| Crystal | System | Method | Remark | Result |
|---|---|---|---|---|
| Cl/Cu(100) with 7.9 Cl atoms nm⁻² adsorbed on the originally clean surface | reaction 1/2 Cl2(g) → Cl(surface), 1.01 nm² cell | rev-vdW-DF2//r2SCAN+rVV10 | r2SCAN+rVV10 missed its lab check | average reaction energy from zero to this coverage -2.04 eV; interval-averaged reaction energy (coverage from 3.9/nm² to the current coverage) -1.98 eV |
| amorphous HfO₂ with an initial OH coverage of 6.7 nm⁻², after substitution of 3.3 OH/nm² by Cl | reaction OH(surface) + 1/2 Cl2(g) → Cl(surface) + 1/2 O2(g) + 1/2 H2(g), 1.20 nm² cell | rev-vdW-DF2//r2SCAN+rVV10 | not checked against measurements; a rebuilt layer, which a real surface needn't reach; one patch of a glass that a learned potential made | average reaction energy from zero to this coverage 1.19 eV |
| O/Al(110) with 8.9 O atoms nm⁻² adsorbed on the originally clean surface | reaction H2O(g) → O(surface) + H2(g), 0.90 nm² cell | rev-vdW-DF2//r2SCAN+rVV10 | r2SCAN+rVV10 missed its lab check; a rebuilt layer, which a real surface needn't reach | average reaction energy from zero to this coverage -2.23 eV |
| Si(110), with one H on each top Si atom, after replacing 4.8 H per nm² by Cl | reaction H(surface) + HCl(g) → Cl(surface) + H2(g), 1.25 nm² cell | rev-vdW-DF2//r2SCAN+rVV10 | r2SCAN+rVV10 missed its lab check on metals | average reaction energy from zero to this coverage -0.80 eV; interval-averaged reaction energy (coverage from 2.4/nm² to the current coverage) -0.77 eV |
| restructured bare (0001)-oriented beta-Si₃N₄ surface after exchanging 2.7 × 10¹⁴ N atoms/cm² for 3 Cl apiece | reaction N(surface) + 3 HCl(g) → 3 Cl(surface) + NH3(g), 1.50 nm² cell | r2SCAN+rVV10 | not checked against measurements; a rebuilt layer, which a real surface needn't reach; its edge-sharing tetrahedra may be unusually reactive | average reaction energy from zero to this coverage -5.39 eV; interval-averaged reaction energy (coverage from 2.0/nm² to the current coverage) 1.25 eV |
| rearranged form of amorphous SiO2 with F, after adsorbing 0.7 HF per nm² | reaction HF(g) → HF(surface, split or whole), 1.45 nm² cell | RPA@PBEsol//r2SCAN+rVV10 | not checked against measurements; a rebuilt layer, which a real surface needn't reach; one patch of a glass that a learned potential made | average reaction energy from zero to this coverage -0.97 eV |